Simulation summary

* hydroxylated monoclinic HfO2(-111), with 2.3 terminal OH and 2.3 bridging OH per nm², surface Hf atom (bonded to 6 O, and to O of the adsorbate; 1.5 Å below the adsorbate-free surface's top heavy atom) beside intact adsorbed Hf(MeCp)2Me(OMe), coverage 0.76 per nm²: r²SCAN ΔSCF on r²SCAN+rVV10 geometries (remark: its lab check passed, but had no case like this; less sure for a transition metal in a compound) Hf 4f7/2 relative binding energy (substrate line set to zero) 0.09 eV, ΔBE_initial(Hf 4f7/2) vs. substrate peak 0.05 eV, final-state contribution to the Hf 4f7/2 core-level shift relative to the substrate peak 0.04 eV